Computed values

Task: estimate the revTPSS result for NaBaAgSnS4 (space group I-4, #82) (remark: doubtful: it includes the strain energy of another functional's geometry).
Answer: E_form -1.0 eV per atom